Calculated properties

With r2SCAN on HSE06 geometries, we obtain for the C–vacancy pair (Vac_{Ge}–C_{Ge}) in diamond-cubic germanium (at the measured lattice, charge -2, spin 1, about Cs symmetry, nucleus: Ge with 4 Ge at 2.46 to 2.51 Å, 4.92 Å from the atom with the most spin, mean of 2 alike) (remark: the isotropic part lacks core polarization) a ⁷³Ge isotropic HF parameter a of -4.44 MHz and a ⁷³Ge axial hyperfine parameter b (defined by A∥ = a + 2b) of -0.53 MHz.
With LAK on r2SCAN geometries, we obtain for a Zn atom (bonded to 4 O at 1.89 to 2.13 Å) in amorphous Ga-Zn oxide (Ga:Zn = 1:2) (defect-free, quenched sample 5) (remark: such values missed their lab check; a learned potential made the glass) a C_Q(⁶⁷Zn) of -24.6 MHz.
Calculations on an ordered monolayer of the alkyne C12H5F17 (R-C≡CH → RCC* + ½ H2, R = 1H,1H,2H,2H-perfluorodecyl) on bare Al(111) substrate (Γ = 2.42 molecules nm⁻², 1/cell) with r2SCAN+rVV10 on rev-vdW-DF2 geometries (remark: not checked against measurements) yield a bare-substrate work function of 4.16 eV.
Calculations on HfSSe stacked AbC CaB on a HfS2 layer, its Se side down and S side up (Se-Hf-S) (stacking sequence read from the bottom up, capital letters denote anions, lattice-matched by strain) with HSE06-D3(BJ) on r2SCAN+rVV10 geometries (remark: not checked against measurements) yield a ΔV (top vacuum − bottom vacuum) of 28.7 mV.
Calculations on the Si–B scission in SiF3–BH3⁻ by OH⁻ in aqueous solution (cluster model for boron-doped Si) (with 3 extra explicit water molecules and 1 M etchant, via an associative route) with DLPNO-CCSD(T)/CBS//B3LYP-D4 plus ωB97M-V/SMD solvation (remark: this method missed its lab check; continuum solvation is poor at so high a charge) yield a Gibbs free energy of activation ΔG‡ at 25 °C for the greatest climb from the reactants or any previously reached minimum of 119.6 kJ mol⁻¹ and a log10(k_Eyring/s⁻¹) per bond at 25 °C with 1 mol/L etchant of -8.2.
Calculations on PF2(a) → PF(a) + F(a) on the Rh(100) facet with optB88-vdW//rev-vdW-DF2 (remark: the same calculation in rev-vdW-DF2 missed its lab check) yield an activation barrier relative to the adsorbed reactant of 0.43 eV.
With HISS, we obtain for H_i defect in amorphous In-W oxide, cation ratio In:W = 14:1 (remark: a learned potential made the glass; not checked against measurements; in r2SCAN it would probably ionise first at most sites) a σ(E_a,min) over sites for a single metal-to-metal H hop, q = -1 of 0.43 eV.
With r2SCAN+rVV10//rev-vdW-DF2, we obtain for dissociation of adsorbed Si2Cl6 into SiCl2SiCl3* and Cl* on Si-terminated NbSi2(10-12) bearing 3.9 CH3O per nm² (1.53 nm² surface supercell) (remark: the same calculation in rev-vdW-DF2 missed its lab check on clean surfaces' barriers; the layer rearranges into a higher form than its reference, and a lower one may exist; it binds differently on the clean surface) a change in apparent activation energy relative to the clean surface, both measured from the gas phase of 0.06 eV.
With r2SCAN molecular dynamics, we obtain for the recoil ejection of ZrCl from the surface of (-111) facet of monoclinic ZrO2, bare before replacement of O by 2 Cl at 3.0 nm⁻² (21.91 eV outward normal kick, whole ZrCl moiety with shared ligands, anchored by 4 Zr-O, 1 Zr-Cl and 1 Cl-Zr bonds, Zr 2.35 Å below the highest atom, 1.33 nm² cell, 0 K, 1 trajectory) an off-normal angle of the ZrClO2 trajectory as it gets clear of the surface of 41 degrees, a translational kinetic energy of ZrClO2 parallel to the surface at the moment of escape of 0.58 eV, a rotation-vibration kinetic energy of the ZrClO2 fragment as it breaks free of the surface of 1.38 eV, an E_k(slab) when the ZrClO2 gets clear of the surface of 4.22 eV and a maximum displacement magnitude among slab atoms when the ZrClO2 has just cleared the surface of 0.64 Å.
With RPBE on rescaled r2SCAN geometries, we obtain for a free-standing 0.5 nm thick (100) film of Al2Sc [Fd-3m] (5 atomic layers, both faces Al-terminated) (remark: this method missed its lab check on elements' work functions) a work function Φ of 4.22 eV.
Calculations on the reaction W((CH3)3CN)2(N(CH3)2)2(g) + 3 SiH2Cl2(g) → WSi2(s) + 2 CH3C(CH2)CH3(g) + 2 CH3NCH2(g) + SiCl2(g) + 4 HCl(g) + 2 NH3(g) with optB88-vdW//rev-vdW-DF2 (remark: this method missed its lab check, putting depositions too far uphill) yield an electronic energy change of the reaction, ΔE of 6.71 eV, a ΔG_rxn (200 °C, each gas at 1 bar) of 1.51 eV, a ΔG_rxn (300 °C, each gas at 1 bar) of 0.49 eV and a ΔG_rxn (400 °C, each gas at 1 bar) of -0.52 eV.
With B3LYP-D4/C-PCM with no outer waters, we obtain for the monocation [Ge(H3SiO4)(H2O)3]⁺ in water solution (seesaw, singlet, ligand bound by 1 O, protonated at O ×3; ligand, in any protonation state: silicate) a bond distance R(Ge–O) to the ligand of 1.841 Å, a shortest Ge–OH2 bond length of 2.116 Å and a max. germanium–water bond length r(Ge–O_w) of 2.649 Å.
Calculations on a surface O atom (bonded to 3 Hf, and to Ta of the adsorbate; 1.3 Å below the adsorbate-free surface's top heavy atom) beside the adsorbed product of the step O-Ta(NtBu)(NEt2)2* + H2O → O-Ta(NtBu)(NEt2)(OH)* + HNEt2 (earlier: Ta(NtBu)(NEt2)3 binds at O-H and loses NEt2 as HNEt2) on hydroxylated monoclinic HfO2(-111) surface (2.3 terminal OH/nm², 2.3 bridging OH/nm²) (at a coverage of 0.76/nm²) with r2SCAN ΔSCF on r2SCAN+rVV10 geometries (remark: its lab check passed, but had no case like this; the product may have lower forms) yield an O 1s core ionization energy (relative to the vacuum level of the surface with no adsorbate, calibrated using one experimental peak) of 535.48 eV, an O 1s binding energy shift relative to the substrate peak of 0.27 eV, an O 1s CLS in the initial-state approximation, relative to the substrate peak of 0.27 eV and a relaxation contribution to the O 1s chemical shift with respect to the substrate peak of 0.00 eV.
With r2SCAN with semicore states, we obtain for an O atom (bonded to 3 Ga at 1.85 to 2.00 Å) in non-crystalline In–Ga–Zn oxide with [In]:[Ga]:[Zn] = 2:3:1 (pristine, quenched model 4) (remark: such values missed their lab check; a learned potential made the glass) a ¹⁷O quadrupolar coupling constant C_Q of 5.89 MHz.
With HSE06, we obtain for Si on Hf's site in HfZrO4 [Pc] (net spin 0 μB at charge 0 and 1 μB at charge -1, in a metastable form at charge -1) (remark: it has rearranged away from the named sites) a generalized coordinate change ΔQ, charge states 0/-1 of 2.16 amu^½ Å and a largest shift in atomic position between the relaxed 0 and -1 charge states of 0.20 Å.
Calculations on the 90 O atoms in non-crystalline In–Ga–Zn oxide with [In]:[Ga]:[Zn] = 2:1:3 (pristine, quenched model 6) with r²SCAN (remark: not checked against measurements; a learned potential made the glass) yield a site-averaged O 1s binding energy shift ΔE_B without final-state effects for the 3 atoms with a first coordination shell of 1 In and 2 Ga, relative to the overall O average of 0.01 eV, a mean initial-state ΔE_B(O 1s) of the 3 atoms bonded to 1 In, 2 Ga and 1 Zn (vs. mean of all O) of 0.69 eV, a mean initial-state ΔE_B(O 1s) of the 4 atoms bonded to 1 In, 1 Ga and 1 Zn (vs. mean of all O) of 0.06 eV, a mean initial-state ΔE_B(O 1s) of the 15 atoms bonded to 1 In, 1 Ga and 2 Zn (vs. mean of all O) of 0.14 eV, a site-averaged O 1s binding energy shift ΔE_B without final-state effects for the 4 atoms with a first coordination shell of 1 In and 2 Zn, relative to the overall O average of -0.36 eV and a site-averaged O 1s binding energy shift ΔE_B without final-state effects for the 12 atoms with a first coordination shell of 1 In and 3 Zn, relative to the overall O average of -0.21 eV.